Calculated properties

CoCuAl (space group No. 107) was studied in DFT (PBE), where its average electron speed at the Fermi level equals 3.947 10⁵ m/s, its G_Hill equals 72.89 GPa, its Young's modulus (Voigt–Reuss–Hill average) equals 189.1 GPa, its C11 equals 216.2 GPa, its C12 equals 122.8 GPa and its C13 equals 135.0 GPa.